First-principles data

- ordered Hf0.5Zr0.5O2 (Pc), interstitial oxygen complexed with hafnium-site tantalum (O_i–Ta_Hf), polar orthorhombic phase, Hf and Zr in alternate (001) planes, charge -2, spin 1/2, about C1 symmetry, nucleus: O with 2 Zr at 2.01 to 2.17 Å and 1 Ta at 2.10 Å, 2.1 Å from the atom with the most spin: PBEsol on HSE06 geometries ¹⁷O isotropic hyperfine coupling constant 1.75 MHz, ¹⁷O anisotropic HFCC A_aniso (A∥ = A_iso + 2A_aniso) -4.30 MHz, ¹⁷O quadrupole coupling constant 2.26 MHz, local spin population from Voronoi analysis 0.047 electrons
- ZrSiO4 (I41/amd), Al on Si's site next to interstitial H, charge +1, spin 1/2, about C1 symmetry, nucleus: O with 1 Si at 1.63 Å and 2 Zr at 2.13 to 2.34 Å, 2.68 Å from the atom with the most spin: HSE ¹⁷O isotropic hyperfine coupling constant -10.0 MHz, ¹⁷O anisotropic HFCC A_aniso (A∥ = A_iso + 2A_aniso) -10.5 MHz, ¹⁷O quadrupole coupling constant 3.10 MHz, η 0.63, local spin population from Voronoi analysis 0.058 electrons, local s-channel spin population (PAW-sphere projection) 0.002 electrons
- monoclinic zirconium(IV) oxide, zirconium-site nickel (NiZr), charge -2, spin 1, about C1 symmetry, nucleus: O with 3 Zr at 2.10 to 2.22 Å and 1 Ni at 2.27 Å, 2.27 Å from the atom with the most spin: r²SCAN on HSE06 geometries (remark: in a test radical the isotropic part was over 25% off the all-electron value) ¹⁷O isotropic hyperfine coupling constant -12.2 MHz, ¹⁷O anisotropic HFCC A_aniso (A∥ = A_iso + 2A_aniso) -3.33 MHz
- alpha-aluminum(III) oxide, oxygen-site nitrogen complexed with oxygen-site fluorine (NO–FO), charge -1, spin 1/2, about C1 symmetry, nucleus: O with 4 Al at 1.83 to 1.95 Å, 1.88 Å from the atom with the most spin: DD-PBE0 on HSE06 geometries (remark: this charge is never the stable one) ¹⁷O isotropic hyperfine coupling constant -98.8 MHz, ¹⁷O anisotropic HFCC A_aniso (A∥ = A_iso + 2A_aniso) -6.07 MHz, ¹⁷O quadrupole coupling constant 2.62 MHz, local spin population from Voronoi analysis 0.057 electrons
- ferroelectric orthorhombic hafnium(IV) oxide, hafnium-site tantalum complexed with hafnium-site aluminum (TaHf–AlHf), charge +1, spin 1/2, about C1 symmetry, nucleus: O with 1 Al at 1.95 Å and 2 Hf at 2.33 to 2.46 Å, with the most spin: PBEsol on HSE06 geometries (remark: the electron may be partly the host's own) ¹⁷O isotropic hyperfine coupling constant -26.0 MHz, ¹⁷O anisotropic HFCC A_aniso (A∥ = A_iso + 2A_aniso) -88.8 MHz, ¹⁷O quadrupole coupling constant -8.66 MHz, local spin population from Voronoi analysis 0.593 electrons
- C-type yttrium sesquioxide, yttrium-site zinc (ZnY), charge 0, spin 1/2, on the Y site with 6 O at a mean 2.28 Å, about C1 symmetry, nucleus: O with 3 Y at 2.26 to 2.37 Å, with the most spin: r²SCAN on HSE06 geometries (remark: a lower, rearranged state exists; in a test radical the isotropic part was over 25% off the all-electron value) ¹⁷O isotropic hyperfine coupling constant -84.7 MHz, ¹⁷O anisotropic HFCC A_aniso (A∥ = A_iso + 2A_aniso) -110 MHz
- rutile TiO2 (P42/mnm), Co on Ti's site, charge 0, spin 1/2, about C1 symmetry, nucleus: O with 1 Co at 1.89 Å and 2 Ti at 1.92 to 1.98 Å, 1.89 Å from the atom with the most spin, mean of 3 alike: DD-PBE0 on HSE06 geometries (remark: a lower, rearranged state exists) ¹⁷O isotropic hyperfine coupling constant -2.02 MHz, ¹⁷O anisotropic HFCC A_aniso (A∥ = A_iso + 2A_aniso) 5.75 MHz, ¹⁷O quadrupole coupling constant -5.39 MHz, local spin population from Voronoi analysis 0.002 electrons
- bixbyite diindium trioxide (Ia-3), indium-site zinc complexed with indium-site silicon (ZnIn–SiIn), charge +1, spin 1/2, on the In site with 6 O at a mean 2.19 Å and the In site with 6 O at a mean 2.19 Å, about C1 symmetry, nucleus: O with 3 In at 2.12 to 2.20 Å and 1 O at 2.23 Å, with the most spin: PBEsol on HSE06 geometries (remark: a lower, rearranged state exists) ¹⁷O isotropic hyperfine coupling constant -44.1 MHz, ¹⁷O anisotropic HFCC A_aniso (A∥ = A_iso + 2A_aniso) -74.9 MHz, ¹⁷O quadrupole coupling constant -5.52 MHz, local spin population from Voronoi analysis 0.487 electrons
- α-quartz SiO2 (P3221), S on O's site next to a vacancy of O, charge -1, spin 1/2, about C1 symmetry, nucleus: O with 2 Si at 1.60 to 1.69 Å, 1.69 Å from the atom with the most spin: r²SCAN on HSE06 geometries (remark: a lower, rearranged state exists; in a test radical the isotropic part was over 25% off the all-electron value) ¹⁷O isotropic hyperfine coupling constant -77.6 MHz, ¹⁷O anisotropic HFCC A_aniso (A∥ = A_iso + 2A_aniso) -14.3 MHz
- magnesium monoxide, magnesium-site technetium (TcMg), charge +1, spin 1, about D4h symmetry, nucleus: O with 1 Tc at 2.12 Å and 5 Mg at 2.12 Å, 2.12 Å from the atom with the most spin, mean of 4 alike: HSE ¹⁷O isotropic hyperfine coupling constant -0.21 MHz, ¹⁷O anisotropic HFCC A_aniso (A∥ = A_iso + 2A_aniso) -3.16 MHz, ¹⁷O quadrupole coupling constant -2.87 MHz, η 0.51, local spin population from Voronoi analysis 0.033 electrons, spin-up minus spin-down p occupation in the atom's PAW sphere 0.014 electrons
- rutile GeO2 (P42/mnm), F on O's site next to a vacancy of O, charge 0, spin 1/2, about C2v symmetry, nucleus: O with 3 Ge at 1.84 to 1.99 Å, 1.99 Å from the atom with the most spin, mean of 4 alike: PBEsol on HSE06 geometries ¹⁷O isotropic hyperfine coupling constant -64.7 MHz, ¹⁷O anisotropic HFCC A_aniso (A∥ = A_iso + 2A_aniso) -6.85 MHz, ¹⁷O quadrupole coupling constant 7.31 MHz, local spin population from Voronoi analysis 0.048 electrons
- hexagonal La2O3 (P-3m1), Hf on La's site next to Zr on La's site, charge +1, spin 1/2, about Cs symmetry, nucleus: O with 1 Zr at 2.05 Å and 3 La at 2.44 to 2.80 Å, part of the defect, 2.05 Å from the atom with the most spin: DD-PBE0 on HSE06 geometries (remark: this charge is never the stable one) ¹⁷O isotropic hyperfine coupling constant -10.7 MHz, ¹⁷O anisotropic HFCC A_aniso (A∥ = A_iso + 2A_aniso) -1.46 MHz, ¹⁷O quadrupole coupling constant 0.82 MHz, local spin population from Voronoi analysis 0.013 electrons
- zinc monoxide, zinc-site sodium complexed with zinc-site silver (NaZn–AgZn), charge -1, spin 1/2, about Cs symmetry, nucleus: O with 2 Zn at 1.92 Å, 1 Ag at 2.02 Å and 1 Na at 2.25 Å, 2.02 Å from the atom with the most spin: HSE (remark: sensitive to the k-mesh) ¹⁷O isotropic hyperfine coupling constant -36.3 MHz, ¹⁷O anisotropic HFCC A_aniso (A∥ = A_iso + 2A_aniso) -46.3 MHz, ¹⁷O quadrupole coupling constant -5.84 MHz, η 0.85, local spin population from Voronoi analysis 0.285 electrons, local s-channel spin population (PAW-sphere projection) 0.007 electrons
- monoclinic gallium sesquioxide, oxygen-site vacancy complexed with oxygen-site carbon (VO–CO), charge -1, spin 1/2, on the O site with 3 Ga at a mean 1.91 Å and the O site with 4 Ga at a mean 2.01 Å, about Cs symmetry, nucleus: O with 3 Ga at 1.84 to 1.94 Å, 3.27 Å from the atom with the most spin, mean of 2 alike: PBEsol on HSE06 geometries (remark: this charge is never the stable one) ¹⁷O isotropic hyperfine coupling constant -13.0 MHz, ¹⁷O anisotropic HFCC A_aniso (A∥ = A_iso + 2A_aniso) -2.06 MHz, ¹⁷O quadrupole coupling constant 4.89 MHz, local spin population from Voronoi analysis 0.024 electrons
- hafnium(IV) silicate (I4_1/amd), hafnium-site scandium (ScHf), charge +1, spin 1, about C1 symmetry, nucleus: O with 1 Si at 1.65 Å and 2 Hf at 2.18 to 2.28 Å, 4.39 Å from the atom with the most spin: r²SCAN on HSE06 geometries (remark: a lower, rearranged state exists; in a test radical the isotropic part was over 25% off the all-electron value) ¹⁷O isotropic hyperfine coupling constant -21.9 MHz, ¹⁷O anisotropic HFCC A_aniso (A∥ = A_iso + 2A_aniso) -19.6 MHz